Calculated properties

r2SCAN gives potassium lutetium diphosphate (KLuP2O7) [P21/c, No. 14] a root-mean-square displacement of potassium atoms along a at 298 K of 0.167 Å, a √⟨u_b²⟩ of K at 298 K of 0.209 Å, an rms vibrational amplitude of potassium in the c direction at 298 K of 0.157 Å, a root-mean-square displacement of lutetium atoms along a at 298 K of 0.087 Å, a √⟨u_b²⟩ of Lu at 298 K of 0.075 Å and an rms vibrational amplitude of lutetium in the c direction at 298 K of 0.088 Å.